DFT results

r2SCAN gives AgNpO2(SeO3) (P-1, no. 2) a bulk-to-shear modulus ratio of 2.35, a v_l of 3.68 km/s, a transverse sound velocity of 1.92 km/s, a Debye velocity of 2.15 km/s, a Debye temperature of 260 K and an amorphous limit of the lattice thermal conductivity of 0.69 W m⁻¹ K⁻¹.